Simulation summary

| formula | system | theory | remark | O 1s XPS binding energy shift (initial-state approximation) referenced to the mean of all O sites in the defect-free film [eV] | defect-induced initial-state shift in the O 1s binding energy of the same atom [eV] |
|---|---|---|---|---|---|
| InGaZnO4 in the amorphous state | O atom (bonded to 2 In and 1 Ga; 3.47 Å from the defect) at an O vacancy (charge +2; the missing O was bonded to 3 In; nearest metals In at 2.1 Å, In at 2.2 Å, In at 2.4 Å, Ga at 3.2 Å and In at 3.3 Å) | DFT-r2SCAN | not checked against measurements; a learned potential made the glass; without the cell's charged background, about 0.2 eV higher per unit of positive charge; with the core hole its sign may differ | 0.18 | 0.19 |
| amorphous indium-gallium oxide (2:1 In:Ga) | O atom (bonded to 3 In; 2.48 Å from the defect) at interstitial H (charge -1; as H on metal; nearest metals In at 1.8 Å, In at 1.9 Å, In at 2.9 Å, In at 3.0 Å and Ga at 3.7 Å) | DFT-r2SCAN | not checked against measurements; a learned potential made the glass; usually not the lowest form at this charge; without the cell's charged background, about 0.2 eV higher per unit of positive charge; with the core hole its sign may differ | -0.66 | -0.24 |
| amorphous indium-zinc oxide (2:1 In:Zn) | O atom (bonded to 1 In and 3 Zn; 3.61 Å from the defect) at interstitial H (charge +1; as a hydroxyl; nearest metals In at 2.6 Å, In at 2.7 Å, In at 2.7 Å, Zn at 2.8 Å and In at 2.9 Å) | DFT-r2SCAN | not checked against measurements; a learned potential made the glass; includes a lasting rearrangement of the glass; without the cell's charged background, about 0.2 eV higher per unit of positive charge; with the core hole its sign may differ | 0.68 | 0.17 |
| In-Ga-Zn oxide (amorphous, 3:2:1 metal atomic ratio) | O atom (bonded to 3 In and 1 Ga; 2.71 Å from the defect) at an O vacancy holding one H (charge +1; as H on metal; the missing O was bonded to 2 In and 1 Ga; nearest metals In at 1.9 Å, In at 2.1 Å, Ga at 2.7 Å, Ga at 3.1 Å and Ga at 3.4 Å) | DFT-r2SCAN | not checked against measurements; a learned potential made the glass; without the cell's charged background, about 0.2 eV higher per unit of positive charge; with the core hole its sign may differ | -0.19 | 0.04 |
| amorphous indium-gallium oxide (1:5 In:Ga) | O atom (bonded to 4 Ga; 2.26 Å from the defect) at an O vacancy (charge +2; the missing O was bonded to 3 Ga; nearest metals Ga at 2.0 Å, Ga at 2.0 Å, Ga at 2.3 Å, Ga at 2.8 Å and Ga at 3.0 Å) | DFT-r2SCAN | not checked against measurements; a learned potential made the glass; without the cell's charged background, about 0.2 eV higher per unit of positive charge; with the core hole its sign may differ | 0.78 | 0.75 |
| amorphous indium-gallium oxide (1:2 In:Ga) | O atom (bonded to 3 In and 1 Ga; 3.28 Å from the defect) at interstitial H (charge +1; as a hydroxyl; nearest metals Ga at 2.3 Å, In at 2.6 Å, In at 2.6 Å, Ga at 2.7 Å and Ga at 2.7 Å) | DFT-r2SCAN | not checked against measurements; a learned potential made the glass; without the cell's charged background, about 0.2 eV higher per unit of positive charge; with the core hole its sign may differ | -0.06 | 0.10 |
| amorphous In-Ga-Zn oxide (In:Ga:Zn = 1:2:1) | O atom (bonded to 1 Ga and 2 Zn; to 2 Ga and 2 Zn without the defect; 2.65 Å from the defect) at an O vacancy (charge +2; the missing O was bonded to 2 Ga and 1 Zn; nearest metals Ga at 1.9 Å, Zn at 2.3 Å, Ga at 2.6 Å, Zn at 3.2 Å and Zn at 3.2 Å) | DFT-r2SCAN | not checked against measurements; a learned potential made the glass; without the cell's charged background, about 0.2 eV higher per unit of positive charge; with the core hole its sign may differ | -0.16 | -0.72 |
| amorphous gallium-zinc oxide (5:1 Ga:Zn) | O atom (bonded to 3 Ga; 2.77 Å from the defect) at interstitial H (charge -1; as a hydroxyl; nearest metals Ga at 2.4 Å, Ga at 2.5 Å, Ga at 2.9 Å, Ga at 3.0 Å and Ga at 3.2 Å) | DFT-r2SCAN | not checked against measurements; a learned potential made the glass; metals trap two of the electrons; includes a lasting rearrangement of the glass; without the cell's charged background, about 0.2 eV higher per unit of positive charge; with the core hole its sign may differ | 0.26 | -0.42 |
| amorphous In-Ga-Zn oxide (In:Ga:Zn = 2:3:1) | O atom (bonded to 1 Ga and 2 Zn; 2.59 Å from the defect) at an O vacancy holding one H (charge -1; as H on metal; the missing O was bonded to 1 In and 2 Ga; nearest metals Ga at 1.7 Å, In at 1.8 Å, Ga at 2.1 Å, Ga at 3.0 Å and Ga at 3.5 Å) | DFT-r2SCAN | not checked against measurements; a learned potential made the glass; the structure isn't a minimum in HSE06; metals trap two of the electrons, and in HSE06 such forms are almost never as stable as charge +1; includes a lasting rearrangement of the glass; without the cell's charged background, about 0.2 eV higher per unit of positive charge; with the core hole its sign may differ | -0.70 | 0.12 |
| amorphous indium-zinc oxide (1:2 In:Zn) | O atom (bonded to 2 In and 2 Zn; 3.58 Å from the defect) at an O vacancy holding two H (charge 0; as two H on metals; the missing O was bonded to 1 In and 3 Zn; nearest metals Zn at 1.8 Å, In at 1.8 Å, Zn at 2.2 Å, Zn at 2.7 Å and In at 3.2 Å) | DFT-r2SCAN | not checked against measurements; a learned potential made the glass; with the core hole its sign may differ | 0.29 | 0.18 |